## ScC2 [C2/c]
PBEsol results
mean Sc-site bond distance (CN = 10): 2.457 Å